## Sc6Ru5Sn (space group Immm, orthorhombic), (001) surface, film thickness 20.3 Å
r²SCAN+D3(BJ) results
DOS within ~0.2 eV of EF: 0.621 states/eV per atom

## MoPt2 (space group Immm), (100) surface, 8.2 Å film
HSEsol+SOC results
DOS within ~0.2 eV of EF: 0.486 states/eV per atom

## SrPd4Si4 (space group I4/m, tetragonal)
mBEEF results
DOS within ~0.2 eV of EF: 0.180 states/eV per atom

## AgGa4Al3 (space group C2/m, monoclinic)
r2SCAN meta-GGA results
DOS within ~0.2 eV of EF: 0.372 states/eV per atom